Simulation summary

Sr4As2O (space group #139), vacancy on the oxygen sublattice, defect formation energy minimized over growth conditions / r2SCAN+rVV10 with HSE06 band edges (remark: further charges may be stable) / formation energy with Fermi level at valence band top (charge +2): -0.91 eV / formation energy with Fermi level at valence band top (charge +1): -0.87 eV / formation energy with Fermi level at valence band top (charge 0): 0.71 eV
Ti7SiN8 (space group #225), dilute limit of Ba doping / r2SCAN meta-GGA (remark: it replaces Ti; with a chemical potential of -1.64 eV for the replaced atom) / heat of solution from its element: 2.85 eV
DyCoSn (space group #62), (100) face, Dy termination above Co / r2SCAN meta-GGA / outer atoms move out from slab middle (Dy): -0.27 Å
CuGaSeS (space group I212121), Cu vacancy / r2SCAN with HSE06 band edges / transition level above valence band (0/-1): 0.06 eV / transition level below conduction band (0/-1): 1.68 eV
Fe7Al2 (space group #164), (10-10) face, half a plane of Fe termination above Fe2Al / r2SCAN meta-GGA / work function: 4.26 eV
CaY2ZrO6 (space group #146), (11-20) face, O termination above 2 O, from the bulk band edges / HSE06 hybrid DFT / ionization potential: 7.19 eV
Ag3VSe3S (space group R3m), interstitial S / r2SCAN+rVV10 with HSE06 band edges / transition level above valence band (0/-1): 0.83 eV / transition level below conduction band (0/-1): 0.72 eV
rhodium monotelluride (space group #194), (10-11) face, half a plane of Rh termination above Te / r2SCAN meta-GGA / outer atoms move out from slab middle (Rh): -2.23 Å
Co4Ni (space group #87), (110) face, half a plane of Ni termination above Co / r2SCAN meta-GGA / tensile surface stress averaged over directions: 1.5 N/m
CaNiH3BP2O10 (space group #15), (11-1) face, O (out of HO) termination above O, from the bulk band edges / HSE06 hybrid DFT / electron affinity: 1.71 eV
β-bismuth(III) oxide, lead at the bismuth position / r2SCAN with HSE06 band edges / zero phonon line (electron capture at charge 0): 1.71 eV / relaxation energy (electron capture at charge 0): 0.81 eV / mean phonon energy (electron capture at charge 0): 49 meV / lower bound on the Huang Rhys factor (electron capture at charge 0): 16.6 / classical barrier to nonradiative capture (electron capture at charge 0): 0.25 eV / emission peak if radiative (electron capture at charge 0): 0.90 eV
Mg3ZnSe4 (space group #215), erbium at the zinc position / HSE06 hybrid DFT (remark: 4f levels left out) / transition level above valence band (+1/0): 3.20 eV / transition level below conduction band (+1/0): 0.05 eV
CuScSb2S5 (space group #36), magnesium at the scandium position / r2SCAN+rVV10 with HSE06 band edges (remark: further charges may be stable) / unpaired electrons (charge 0): 1 / unpaired electrons (charge -1): 0.00
Sr3Ir4Sn4 (space group I-43m), (211) surface, ending in Sn over 2 Sn / r2SCAN meta-GGA / work function: 3.58 eV
zinc-blende boron nitride, boron-vacancy-assisted migration of boron-site aluminum, charge state -3 / CCSD(T) embedded in RPA+ (remark: this method missed its lab check) / migration barrier (in all three dimensions): 3.38 eV
pyrope garnet Mg3Al2Si3O12, fluorine at the oxygen position / r2SCAN with HSE06 band edges / transition level above valence band (+1/-1): 5.65 eV / transition level below conduction band (+1/-1): 1.40 eV
Zr4NiP (space group #124), neutral vacancy on the phosphorus sublattice, P-rich / r2SCAN meta-GGA / formation energy: 3.39 eV
MgHgCd2S4 (space group I-42m), Hg vacancy / r2SCAN+rVV10 with HSE06 band edges (remark: further charges may be stable) / zero phonon line (electron capture at charge -1): 0.98 eV / relaxation energy (electron capture at charge -1): 0.56 eV / mean phonon energy (electron capture at charge -1): 23 meV / lower bound on the Huang Rhys factor (electron capture at charge -1): 24.9 / classical barrier to nonradiative capture (electron capture at charge -1): 0.08 eV / emission peak if radiative (electron capture at charge -1): 0.42 eV
Pd3S (space group #63), (001) face, Pd termination above Pd2S and, on the other side, Pd2S termination above Pd / r2SCAN meta-GGA / mean surface energy: 1.06 J/m² / mean tensile surface stress averaged over directions: 0.8 N/m
CrB4 (space group Pnnm), dilute Ca solute on Cr's site / r2SCAN meta-GGA (remark: with a chemical potential of -1.36 eV for the replaced atom) / heat of solution from its element: 6.95 eV
ZnCN2 (space group I-42d), interstitial N / HSE06 hybrid DFT / transition level above valence band (+1/-1): 2.48 eV / transition level below conduction band (+1/-1): 2.44 eV / transition level above valence band (-1/-3): 3.51 eV / transition level below conduction band (-1/-3): 1.41 eV
BaTeS3 (space group #62), barium-on-tellurium antisite / r2SCAN+rVV10 with HSE06 band edges (remark: further charges may be stable) / transition level above valence band (+4/+2): 0.20 eV / transition level below conduction band (+4/+2): 2.48 eV / transition level above valence band (+2/0): 1.07 eV / transition level below conduction band (+2/0): 1.61 eV / transition level above valence band (0/-2): 1.40 eV / transition level below conduction band (0/-2): 1.28 eV
Rb2PbO3 (space group Pnma), Cr on Pb's site / DD-RSH-CAM (remark: further charges may be stable) / transition level above valence band (+1/0): 3.86 eV / transition level below conduction band (+1/0): 0.39 eV
RuIn3 (space group #136), hydrogen at an interstitial site / r2SCAN with HSE06 band edges / unpaired electrons (charge +1): 0.00 / unpaired electrons (charge 0): 1